{"compound": "bilayer of GaSe-type In2SSe (S-In-In-Se from the bottom) on InSe with its upper layer shifted 5/6 of the cell's long diagonal from AbbA AbbA stacking", "system": "sites lettered from the bottom, anions in capitals, strained to a common lattice, AbbA BccB is at 1/3", "method": "r2SCAN+rVV10", "remark": "not checked against measurements", "relative energy with respect to AbbA BccB stacking [meV per unit cell]": 57.74, "spacing of the atomic planes bounding the van der Waals gap [angstrom]": 3.502, "ΔV (top vacuum − bottom vacuum) [mV]": 166.5}
{"compound": "a parallel bilayer of InSe in AbbA AbbA stacking", "system": "at +2% biaxial strain, sites lettered from the bottom, anions in capitals", "method": "HSE06-D3(BJ) on r2SCAN+rVV10 geometries", "remark": "not checked against measurements; sensitive to the layer spacing, which this method didn't relax", "relative energy with respect to AbbA BccB stacking [meV per unit cell]": 150.88}